DFT results

Calculations on the reaction Mo((CH3)3CN)2(CH3NCH2)(N(CH3)2)* → Mo((CH3)3CN)2(N(CH3)2)* + CH3NCH2* on Mo(110) with harmonic transition-state theory on r2SCAN+rVV10//rev-vdW-DF2 (remark: the same calculation in rev-vdW-DF2 missed its lab check on barriers; the barrier may be too low, as DFT didn't follow the whole path) yield a base-10 logarithm of the forward reaction rate constant in s⁻¹ at 200 °C of 7.4, a base-10 logarithm of the forward reaction rate constant in s⁻¹ at 300 °C of 8.3, a base-10 logarithm of the forward reaction rate constant in s⁻¹ at 400 °C of 8.9 and a log10 of the reverse rate constant in s⁻¹ at 300 °C, per site at unit coverages of -1.5. With harmonic transition-state theory on RPBE//rev-vdW-DF2, we obtain for the reaction Ru(tmm)(CO)3* → Ru(CH2C(CH)CH2)(CO)3* + H* on Ru(0001) precovered with 10.1 H per nm² (1.59 nm² cell, tmm: trimethylenemethane) (remark: an adsorbed state may be short-lived; the search may have missed a lower arrangement of the layer; may be too fast, as any rise to the separated fragments isn't counted) a base-10 logarithm of the forward reaction rate constant in s⁻¹ at 200 °C of 12.0, a base-10 logarithm of the forward reaction rate constant in s⁻¹ at 300 °C of 12.3 and a base-10 logarithm of the forward reaction rate constant in s⁻¹ at 400 °C of 12.4. Calculations on the reaction Rh(acac)(CO)2* → Rh(CH3C(O)CC(CH3)O)(CO)2* + H* on Al/Rh-terminated RhAl(110) (acac: acetylacetonate) with harmonic transition-state theory on rev-vdW-DF2 (remark: this method missed its lab check on barriers; further bonds break past the saddle) yield a base-10 logarithm of the forward reaction rate constant in s⁻¹ at 200 °C of 11.8, a base-10 logarithm of the forward reaction rate constant in s⁻¹ at 300 °C of 12.2, a base-10 logarithm of the forward reaction rate constant in s⁻¹ at 400 °C of 12.5, a log10 of the reverse rate constant in s⁻¹ at 300 °C, per site at unit coverages of 6.9 and a log10 of the reaction probability per gas-surface collision at 300 °C of 0.0. With harmonic transition-state theory on optB88-vdW//rev-vdW-DF2, we obtain for Rh(C2H5)(CO)2* → Rh(CO)2* + C2H5* on Rh(111) (remark: the same calculation in rev-vdW-DF2 missed its lab check on barriers) a base-10 logarithm of the forward reaction rate constant in s⁻¹ at 200 °C of 8.1, a base-10 logarithm of the forward reaction rate constant in s⁻¹ at 300 °C of 8.8, a base-10 logarithm of the forward reaction rate constant in s⁻¹ at 400 °C of 9.4 and a log10 of the reverse rate constant in s⁻¹ at 300 °C, per site at unit coverages of 8.9. With harmonic transition-state theory on optB88-vdW//rev-vdW-DF2, we obtain for cleavage of hydrogen from surface-bound CH2N, with HCN and H both staying adsorbed, on TaSi2(10-12) terminated by silicon (remark: the same calculation in rev-vdW-DF2 missed its lab check on barriers; the surface itself rearranges) a base-10 logarithm of the forward reaction rate constant in s⁻¹ at 200 °C of -1.0, a base-10 logarithm of the forward reaction rate constant in s⁻¹ at 300 °C of 1.5, a base-10 logarithm of the forward reaction rate constant in s⁻¹ at 400 °C of 3.3 and a log10 of the reverse rate constant in s⁻¹ at 300 °C, per site at unit coverages of 3.8. Calculations on the surface reaction Al(CH3)3Cl_ads → Al(CH3)3_ads + Cl_ads on single-crystal Co(0001) with harmonic transition-state theory on rev-vdW-DF2 (remark: this method missed its lab check on barriers; a bond is so stretched that an adsorbate may be little more than its pieces; only an estimate, as no saddle converged; a reactant or product has no intact minimum) yield a base-10 logarithm of the forward reaction rate constant in s⁻¹ at 200 °C of 9.6, a base-10 logarithm of the forward reaction rate constant in s⁻¹ at 300 °C of 10.1 and a base-10 logarithm of the forward reaction rate constant in s⁻¹ at 400 °C of 10.4. With harmonic transition-state theory on RPBE//rev-vdW-DF2, we obtain for the reaction WCp2* + H* → W(Cp)* + CpH* on W(110) (remark: the saddle is only one stage's, and another may be higher; DFT didn't follow the whole path) a log₁₀(k_1/s⁻¹), forward step, per site with θ = 1 for each adsorbed reactant, T = 200 °C of -7.3, a log₁₀(k_1/s⁻¹), forward step, per site with θ = 1 for each adsorbed reactant, T = 300 °C of -3.8, a log₁₀(k_1/s⁻¹), forward step, per site with θ = 1 for each adsorbed reactant, T = 400 °C of -1.4 and a log10 of the reverse rate constant in s⁻¹ at 300 °C, per site at unit coverages of -0.5. With harmonic transition-state theory on rev-vdW-DF2, we obtain for WCl5* + Si* → WCl4* + SiCl* on Si-terminated tetragonal WSi2(112) (remark: this method missed its lab check on barriers; a lower path, on which other bonds change too, may exist; a reactant or product has no intact minimum) a log₁₀(k_1/s⁻¹), forward step, per site with θ = 1 for each adsorbed reactant, T = 200 °C of 2.1, a log₁₀(k_1/s⁻¹), forward step, per site with θ = 1 for each adsorbed reactant, T = 300 °C of 4.0 and a log₁₀(k_1/s⁻¹), forward step, per site with θ = 1 for each adsorbed reactant, T = 400 °C of 5.3. With harmonic transition-state theory on rev-vdW-DF2, we obtain for cleavage of hydrogen from surface-bound CH2NH, with CHNH and H both staying adsorbed, on Mo3Si(110) terminated by silicon (remark: this method missed its lab check on barriers) a base-10 logarithm of the forward reaction rate constant in s⁻¹ at 200 °C of 5.7, a base-10 logarithm of the forward reaction rate constant in s⁻¹ at 300 °C of 7.0, a base-10 logarithm of the forward reaction rate constant in s⁻¹ at 400 °C of 8.0, a log10 of the reverse rate constant in s⁻¹ at 300 °C, per site at unit coverages of 9.9 and a log10 of the reaction probability per gas-surface collision at 300 °C of 0.0. With harmonic transition-state theory on r2SCAN+rVV10//rev-vdW-DF2, we obtain for CHCHCCHCHC* → CHCCHCHC* + CH* on Ni(111) (remark: the same calculation in rev-vdW-DF2 missed its lab check on barriers; the barrier may be too low, as DFT didn't follow the whole path) a base-10 logarithm of the forward reaction rate constant in s⁻¹ at 200 °C of 3.8, a base-10 logarithm of the forward reaction rate constant in s⁻¹ at 300 °C of 5.4, a base-10 logarithm of the forward reaction rate constant in s⁻¹ at 400 °C of 6.6 and a log10 of the reverse rate constant in s⁻¹ at 300 °C, per site at unit coverages of 4.6. Calculations on the reaction Ti(CH3)2Cp2* → Ti(cyclo[CCHCHCHCH])(CH3)2(Cp)* + H* on Si-terminated C54-TiSi2(111) with harmonic transition-state theory on r2SCAN+rVV10//rev-vdW-DF2 (remark: the same calculation in rev-vdW-DF2 missed its lab check on barriers) yield a base-10 logarithm of the forward reaction rate constant in s⁻¹ at 200 °C of 0.9, a base-10 logarithm of the forward reaction rate constant in s⁻¹ at 300 °C of 2.7, a base-10 logarithm of the forward reaction rate constant in s⁻¹ at 400 °C of 3.9, a log10 of the reverse rate constant in s⁻¹ at 300 °C, per site at unit coverages of -0.4 and a log10 of the reaction probability per gas-surface collision at 300 °C of -8.9. With harmonic transition-state theory on RPBE//rev-vdW-DF2, we obtain for the reaction CH2CCHC* + O* → CHCCHC* + OH* on Ir(111) (remark: a much lower path may exist) a log₁₀(k_1/s⁻¹), forward step, per site with θ = 1 for each adsorbed reactant, T = 200 °C of -1.3, a log₁₀(k_1/s⁻¹), forward step, per site with θ = 1 for each adsorbed reactant, T = 300 °C of 1.3, a log₁₀(k_1/s⁻¹), forward step, per site with θ = 1 for each adsorbed reactant, T = 400 °C of 3.1 and a log10 of the reverse rate constant in s⁻¹ at 300 °C, per site at unit coverages of 4.6. Calculations on the transfer of one hydrogen atom from adsorbed MoO(NH)(OH) to the Mo/N-terminated β-Mo2N(001) surface to leave adsorbed MoO(OH)N with harmonic transition-state theory on optB88-vdW//rev-vdW-DF2 (remark: the same calculation in rev-vdW-DF2 missed its lab check on barriers) yield a base-10 logarithm of the forward reaction rate constant in s⁻¹ at 200 °C of 4.3, a base-10 logarithm of the forward reaction rate constant in s⁻¹ at 300 °C of 5.8, a base-10 logarithm of the forward reaction rate constant in s⁻¹ at 400 °C of 6.9 and a log10 of the reverse rate constant in s⁻¹ at 300 °C, per site at unit coverages of 2.7.